Crystal	Symmetry	System	Functional	Remark	Result
monoclinic hafnium oxide	P2$_1$/c	N$_{i}$, M$_{tot}$ = 0 μ_B at q = +1, M$_{tot}$ = 1 μ_B at q = 0, metastable state at q = 0	DD-r2SCAN	depends on the cell's size; the host also self-traps holes; such values missed their lab check	emission bandwidth at 0 K for hole capture by a center of charge 0 0.55 eV
gaseous SnH2Br⁺	-	singlet, cation of: bromodihydridotin	ωB97X-D3(BJ)	-	harmonic vibrational wavenumber (mode 1 of 6, in increasing order) 326 cm-1; harmonic vibrational wavenumber (mode 2 of 6, in increasing order) 440 cm-1; harmonic vibrational wavenumber (mode 3 of 6, in increasing order) 561 cm-1; harmonic vibrational wavenumber (mode 4 of 6, in increasing order) 661 cm-1; harmonic vibrational wavenumber (mode 5 of 6, in increasing order) 2061 cm-1; harmonic vibrational wavenumber (mode 6 of 6, in increasing order) 2096 cm-1
reaction Ni(acac)2* → Ni(acac)* + acac* on Al/Ni-terminated NiAl(110) precovered with 2.4 CH3 per nm²	-	1.64 nm² cell, acac: acetylacetonate	harmonic transition-state theory on r2SCAN+rVV10//rev-vdW-DF2	the same calculation in rev-vdW-DF2 missed its lab check on clean surfaces' barriers; any barrier to entering the layer is left out; only an estimate, as no saddle converged; may be too fast, as any rise to the separated fragments isn't counted	log₁₀ of the reaction probability per gas-surface collision at 300 °C, without blocking by the layer 0.0
gas-phase reaction AsH2(iBu) → AsH + isobutane	-	-	CCSD(T)//PBE0-D3(BJ)	not checked against measurements; the products need a change of spin	ΔH^‡(298 K), single step 199.0 kJ mol⁻¹
H-terminated Si(100)-(2×1), one H per dimer atom, with 2.5 HCl per nm² adsorbed	-	removal of one surface atom as SiHCl2(g), A = 1.18 nm² per surface cell	r2SCAN+rVV10	not checked against measurements; a rebuilt layer, which a real surface needn't reach; an upper bound	E$_{rem}$, lowest value among the sites found, any ligands sourced from the surface 3.12 eV
SiO$_2$ on Si$_{0.75}$Ge$_{0.25}$(110) pseudomorphic to Si	-	Si atom (bonded to 3 O at 1.63 to 1.64 Å and 1 Si at 2.38 Å; 1.4 Å from the defect's centre; 5.4 Å into the amorphous SiO2 from the interface) at an O vacancy (charge 0; 4.7 Å into the amorphous SiO2 from the interface) in a stack	HSE06 ΔSCF	atoms' shifts narrowly missed their lab check; one small model of the interface; the frozen core made Si's shifts 12% too large in test molecules; includes this model's interface dipole	Si 2p core-level shift relative to the mean binding energy inside defect-free Si$_{0.75}$Ge$_{0.25}$ 3.15 eV
the product complex of the gas-phase silylation Ir(C2H4)2Cp + SiH4 → Ir(C2H4)2(SiH3) + CpH	-	singlet	ωB97X-D3(BJ)	-	H–C distance (bond formed in the reaction) 1.10 Å; H-C Mayer bond order (bond formed by the reaction) 0.95
hydroxylated α-Al$_2$O$_3$(0001) surface with 15.3 bridging OH groups per nm²	-	Cl atom (in Cl2Ti; bonded to Ti; one of 2 alike) of the adsorbed product of the step O-H* + O-TiCl3* → (O)2TiCl2* + HCl (earlier: TiCl4 binds at O-H and loses Cl as HCl), adsorbate coverage of 0.73 per nm²	r2SCAN+rVV10	the product may have lower forms	chlorine–titanium bond length 2.31 Å; height z (z = 0 at the top heavy atom of the adsorbate-free surface) 2.8 Å
amorphous SiO2 with 4.1 OH per nm²	-	reaction O-H* + Ru(tmm)(CO)3 → O-Ru(CO)3(tmm·H)* (Ru(tmm)(CO)3 = tricarbonyl(trimethylenemethane)ruthenium) at a full inhibitor layer of pivalic acid (bound by tBuCOOH + OH* → C5H9O2* + H2O; 2.8 per nm²), 1.45 nm² cell	ωB97M-V//r2SCAN+rVV10	not checked against measurements; one patch of a glass that a learned potential made; the slab has a lower form	ΔE$_{TS}$ (vs. separated reactants) 1.68 eV; E$_a$ from the adsorbed state 2.41 eV; TS energy on the inhibited surface relative to that on the uninhibited surface, each at its best site 1.55 eV; final-state energy with products adsorbed, relative to reactants at infinite separation 0.20 eV
HF attack on a GeF$_3$-SnH$_3$ cluster representing GeSn with Ge–Sn bond rupture in aqueous medium	-	explicit solvation by 3 further H2O, 1 mol dm⁻³ etchant, by an associative mechanism	ωB97M-V/C-PCM//B3LYP-D4	this method missed its lab check	relative Gibbs energy of the pre-reactive complex (25 °C, separated reactants as zero) 37.7 kJ mol⁻¹; Gibbs free energy of the first intermediate (adduct) relative to the separated reactants at 25 °C 28.0 kJ mol⁻¹; ΔG‡ of TS2 (Ge–F bond making with H transfer, 25 °C) measured from the separated reactants 69.3 kJ mol⁻¹; relative free energy at 25 °C of the adduct formed as the second intermediate, with the sum of the isolated reactants set to zero 57.7 kJ mol⁻¹; Gibbs energy ΔG of the Ge–Sn bond-breaking transition state TS3 at 25 °C referenced to infinitely separated reactants 189.2 kJ mol⁻¹; relative Gibbs energy of IM3 at 25 °C (bond broken, new group bound to the center, separated reactants = 0) 181.1 kJ mol⁻¹
gas-phase dissociation SiCl2(SMe2) → SiCl2 + Me2S	-	-	CCSD(T)//ωB97X-D3(BJ)	not checked against measurements	ΔE$_{diss}$(0 K) 0.70 eV
Ti2N	P42/mnm	Mn migration by the vacancy mechanism, on Ti's site, paired with a vacancy of Ti	PBEsol on r2SCAN geometries	not checked against measurements	vacancy–solute binding energy, positive for attraction 0.30 eV
hydroxylated m-ZrO$_2$(-111) with 4.5 bridging OH/nm²	-	reaction butanal → butanal* (bound by its C and its O), slab cell with a surface area of 1.33 nm²	r2SCAN+rVV10	not checked against measurements	final-state energy with products adsorbed, relative to reactants at infinite separation -1.19 eV
wurtzite Al$_{0.75}$Sc$_{0.25}$N co-doped with Zn (4.17% of cation sites) and Hf (4.17% of cation sites)	-	zero stress, one Al$_{32}$Sc$_{12}$Hf$_2$Zn$_2$N$_{48}$ special quasirandom structure (SQS)	r2SCAN+rVV10	this method missed its lab check	ε$_∞$,⊥ 4.99; optical dielectric constant along the c-axis 5.23
Zn_Mo in the first atomic plane of stepped Mo(321)	-	-	r2SCAN+rVV10 on rescaled rev-vdW-DF2 geometries	the same calculation in rev-vdW-DF2 missed its lab check on pure metals	formation energy of substitutional Zn on the Mo site (referenced to the elemental solids) -0.89 eV; impurity segregation energy, E(this site) − E(same site type 4.0 Å deep) -1.43 eV
amorphous In-Zn-O with In:Zn = 1:5	-	O atom (bonded to 5 Zn at 1.98 to 2.38 Å), pristine structure from quench run 1	DFT-r2SCAN	such values missed their lab check; a learned potential made the glass	¹⁷O QCC (C_Q) -1.97 MHz; η$_Q$ 0.71
reaction chain-C6* → 2 CCC* on Al/Ir-terminated IrAl(110)	-	chain-C6: a chain of bare carbon atoms	rev-vdW-DF2	this method missed its lab check	activation barrier relative to the adsorbed reactant 1.81 eV
tetragonal perovskite barium titanate	-	Mo$_{i}$	DFT-r2SCAN	the perfect host is probably unstable at 0 K	net atomic charge of Mo from Bader analysis, defect charge state +6 2.63 e; net atomic charge of Mo from Bader analysis, defect charge state +5 2.40 e; net atomic charge of Mo from Bader analysis, defect charge state +4 2.09 e; net atomic charge of Mo from Bader analysis, defect charge state +3 1.75 e; net atomic charge of Mo from Bader analysis, defect charge state +2 1.46 e; net atomic charge of Mo from Bader analysis, defect charge state +1 1.28 e
tungsten disilicide (WSi$_2$)	-	(210)-oriented surface, C11b structure, unreconstructed, vicinal to (110)	LDA on rescaled PBEsol geometries	not checked against measurements	E$_{vac}$ − E$_F$ 4.88 eV
clean Si(001)-2×1, with one C atom just under the site	-	reaction SiH3CH3(g) → SiH2CH3* + H* (dissociative adsorption) at the two atoms of one dimer (bare Si and bare Si), 2.36 nm² cell	transition-state theory on r2SCAN+rVV10	this method missed its lab check on barriers	log k (base 10, s⁻¹) referenced to the adsorbed state, T = 800 °C 10.6; log k (base 10, s⁻¹) referenced to the adsorbed state, T = 1000 °C 10.8
H interstitial in amorphous In-Ga-Zn-O (In:Ga:Zn = 4:1:1)	-	sample #6, 174 atoms	HSE06 (relaxed in HSE06)	a learned potential made the glass; the activation energy is too high, to judge by measurements	long-range diffusion barrier relative to the most stable site, q = +1 1.70 eV
the reaction IrF* → Ir* + F* on Ir(111) precovered with 2.9 I per nm²	-	1.03 nm² cell	rev-vdW-DF2	-	transition-state Ir–F bond length for the bond being broken 2.16 Å; ν$_{imag}$ of the transition state (magnitude, slab frozen) 126 cm-1; Bader charge on the adsorbate in the transition state (net) -0.39 e; ZPE correction to E$_a$,fwd -0.02 eV
non-crystalline InGaZnO$_4$ formed by cooling at 270 kelvin per picosecond	-	In atom (with a share of the trapped electrons; neighbours O at 2.09, 2.27, 2.28 and 2.39 Å; nearest metal Zn at 2.77 Å; 1.59 Å from the defect) at an O vacancy (charge 0; the missing O was bonded to 1 In, 1 Ga and 2 Zn; nearest metals In at 1.6 Å, Zn at 1.8 Å, Ga at 2.3 Å, Zn at 2.8 Å and Ga at 3.4 Å)	DFT-r2SCAN	not checked against measurements; a learned potential made the glass; with the core hole its sign may differ	In 1s BE shift (initial state only) vs. mean In BE of the defect-free film 0.26 eV; In 1s BE shift (initial state only, same atom, defective minus pristine) 0.06 eV
Mo/o-Hf$_{0.5}$Zr$_{0.5}$O$_2$/Mo stack in short circuit ((001)-oriented Pca2_1 film, (110)-oriented metal)	-	8 cation layers, chemically ordered alloy, body-centered cubic Mo strained into lattice match with the film, sharp-interface monodomain model, P relative to Fm-3m fluorite, top-interface N excess of 1/2 per terminating cation, polarized from top to bottom	r2SCAN+rVV10	not checked against measurements	out-of-plane polarization P$_z$ of the film's central structure, evaluated at zero field with cubic fluorite as the reference 55.3 μC/cm²; electric flux density at the center of the film 55.3 μC/cm²; through-thickness strain in the middle of the film relative to bulk strained to the same in-plane lattice -0.1 %; bulk value of the average out-of-plane cation–anion polar shift 0.29 Å